With vdW-DF-cx, we obtain for Pt1 Se8 Sn2 Ti1 [P2/m] (at 2 GPa) a density of states within about 0.4 eV of the Fermi energy of 0.262 states/eV per atom.
With GGA-PBEsol, we obtain for Ba2 In1 Te4 [P21/m] (+3% biaxial strain in the (001) plane) a density of states within about 0.4 eV of the Fermi energy of 0.105 states/eV per atom, a strain-induced change in total energy of 9.800 meV atom⁻¹ and a ⟨σ∥⟩ (tension positive) of 1.428 GPa.
With rev-vdW-DF2, we obtain for Hf3ZrS5Te3 [P3m1] (+2.4% biaxial strain in the (0001) plane) a density of states within about 0.4 eV of the Fermi energy of 0.279 states/eV per atom, a strain-induced change in total energy of 10.70 meV atom⁻¹ and a ⟨σ∥⟩ (tension positive) of 2.833 GPa.
With LDA, we obtain for Cl2 Pd1 [Pa-3] a density of states within about 0.4 eV of the Fermi energy of 0.620 states/eV per atom.
With LDA, we obtain for Ir2 Pb5 [C2/c] a density of states within about 0.4 eV of the Fermi energy of 0.539 states/eV per atom.
Calculations on In2GaAs3 [C2/m] with r²SCAN yield a density of states within about 0.4 eV of the Fermi energy of 0.291 states/eV per atom.
Calculations on Si1 Te2 [Pa-3] with rVV10 yield a density of states within about 0.4 eV of the Fermi energy of 0.547 states/eV per atom and an E − E_1T of 106.6 meV atom⁻¹.
With SCAN+rVV10, we obtain for S8 Sn2 Ta1 Zr1 [P2/m] (-1.2% biaxial strain in the (100) plane) a density of states within about 0.4 eV of the Fermi energy of 0.190 states/eV per atom, a strain-induced change in total energy of 2.519 meV atom⁻¹ and a ⟨σ∥⟩ (tension positive) of -1.113 GPa.
Calculations on S2 Ta1 Te2 W1 [P3m1] (-1.2% biaxial strain in the (0001) plane) with HSE06+D3(BJ) (remark: doubtful: the average over energy may be far from the value at the Fermi level itself, and can even change the other way) yield a density of states within about 0.4 eV of the Fermi energy of 0.397 states/eV per atom.
Calculations on C4H9Sb7 [P21/m] with optB88-vdW (remark: doubtful: the cells may differ in a second way, such as a distortion that only some of them made, so their differences needn't come from the stated change) yield a density of states within about 0.4 eV of the Fermi energy of 0.147 states/eV per atom.
With HSE, we obtain for Ba3HfZr2Sb6 [C2/m] a density of states within about 0.4 eV of the Fermi energy of 0.170 states/eV per atom.
With GGA-PBEsol, we obtain for ScTiHf2Pd12 [I4/mmm] (-1.5% uniaxial strain along [100]) a density of states within about 0.4 eV of the Fermi energy of 0.181 states/eV per atom, a strain-induced change in total energy of 2.919 meV atom⁻¹ and a tension-positive uniaxial stress of -4.253 GPa.
With r²SCAN+D3(BJ), we obtain for C12H8Br2AgN4 [P-1] (remark: doubtful: a missing or small moment may come from starting with too little spin, or none) a density of states within about 0.4 eV of the Fermi energy of 0.104 states/eV per atom.
Calculations on La3Fe2Sn7 [Cmmm] with r²SCAN yield a density of states within about 0.4 eV of the Fermi energy of 0.578 states/eV per atom, a spin polarisation in the vicinity of the Fermi level of -36.01 % and a largest local magnetic moment (spin contribution) of 2.107 Bohr magnetons.
Calculations on Ni3AlAg2Cu9 [Cm] with GGA-PBEsol yield a density of states within about 0.4 eV of the Fermi energy of 0.525 states/eV per atom, a spin polarisation in the vicinity of the Fermi level of -1.90 % and a largest local magnetic moment (spin contribution) of 0.038 Bohr magnetons.
With r²SCAN, we obtain for Au1 In4 La12 Pd1 [P-62m] a density of states within about 0.4 eV of the Fermi energy of 1.177 states/eV per atom.
Calculations on Ir2Ni [Cmmm] with HSE yield a density of states within about 0.4 eV of the Fermi energy of 0.600 states/eV per atom, a spin polarisation in the vicinity of the Fermi level of -13.82 % and a largest local magnetic moment (spin contribution) of 1.074 Bohr magnetons.
With PBEsol+SOC, we obtain for rocksalt ScBi a density of states within about 0.4 eV of the Fermi energy of 0.260 states/eV per atom.
Calculations on In2 Se1 [Pnnm] with HSE yield a density of states within about 0.4 eV of the Fermi energy of 0.256 states/eV per atom.
Calculations on Fe1 Ge1 Pb1 [Ima2] with r²SCAN yield a density of states within about 0.4 eV of the Fermi energy of 0.625 states/eV per atom, a spin polarisation in the vicinity of the Fermi level of -34.53 % and a largest local magnetic moment (spin contribution) of 2.812 Bohr magnetons.
Calculations on CoIn3 [P42/mnm] with LDA yield a density of states within about 0.4 eV of the Fermi energy of 0.473 states/eV per atom.
With HSE, we obtain for ZrB12 [Fm-3m] (+2.4% biaxial strain in the (111) plane, other dimensions held) a density of states within about 0.4 eV of the Fermi energy of 0.089 states/eV per atom, a strain-induced change in total energy of 17.74 meV atom⁻¹ and a ⟨σ∥⟩ (tension positive) of 14.65 GPa.
With GGA-PBEsol, we obtain for CoGe2 [Cmce] (+3% biaxial strain in the (100) plane) a density of states within about 0.4 eV of the Fermi energy of 0.496 states/eV per atom, a strain-induced change in total energy of 19.25 meV atom⁻¹ and a ⟨σ∥⟩ (tension positive) of 7.119 GPa.
Calculations on InB6N4Sb3 [Imm2] with LDA yield a density of states within about 0.4 eV of the Fermi energy of 0.140 states/eV per atom.
Calculations on Cu2 S3 Se1 Sn1 Zn1 [Cc] (+3% biaxial strain in the (001) plane, other dimensions held) with GGA-PBEsol yield a density of states within about 0.4 eV of the Fermi energy of 0.343 states/eV per atom, a strain-induced change in total energy of 16.39 meV atom⁻¹ and a ⟨σ∥⟩ (tension positive) of 4.157 GPa.
Calculations on Au1 Pd2 Te6 [P-31m] (P-31m order with 67% unlike pairs) with r²SCAN yield a density of states within about 0.4 eV of the Fermi energy of 0.488 states/eV per atom.
Calculations on GeAs2S2Te2 [Pmm2] (at 0.5 GPa) with LDA (remark: doubtful) yield a density of states within about 0.4 eV of the Fermi energy of 0.344 states/eV per atom.
Calculations on Hf1 Y2 Zn12 Zr1 [P-6m2] with WC yield a density of states within about 0.4 eV of the Fermi energy of 0.442 states/eV per atom.
With MS1, we obtain for Au8In2Sb [C2/m] a density of states within about 0.4 eV of the Fermi energy of 0.324 states/eV per atom.
With HSE, we obtain for Al7 Cu2 Nb2 Ta1 [Cm] a density of states within about 0.4 eV of the Fermi energy of 0.383 states/eV per atom.
With BEEF-vdW, we obtain for Ru2Ag2Co [R3m] (spins parallel) a density of states within about 0.4 eV of the Fermi energy of 1.005 states/eV per atom, a spin polarisation in the vicinity of the Fermi level of -21.77 % and a largest local magnetic moment (spin contribution) of 1.681 Bohr magnetons.
Calculations on Mo3 S6 Te2 Zr1 [P3m1] with HSE06+D3(BJ) yield a density of states within about 0.4 eV of the Fermi energy of 0.136 states/eV per atom.